Simulation summary

| Formula | Case | Method | Remark | Result |
|---|---|---|---|---|
| clean (0001) surface of ruthenium | reaction Hf(NEtMe)4 → C12H31HfN4* + H* (by C-H scission; Hf(NEtMe)4 = tetrakis(ethylmethylamido)hafnium) at a full inhibitor layer of (dimethylamino)trimethylsilane (bound by SiMe3(NMe2) → SiC5H14N* + ½ H2; 1.9 per nm²), less one molecule per cell,, in-plane cell area 1.57 nm² | r²SCAN+rVV10 | not checked against measurements; the inhibitors move aside, over an unknown barrier | reaction energy to the adsorbed products, relative to the separated reactants -3.27 eV |
| the reaction CCHCHCC* → CHCHC* + C2* on Mo(321) | - | RPBE//rev-vdW-DF2 | not checked against measurements | energy change of the surface reaction, each species adsorbed on its own -0.39 eV |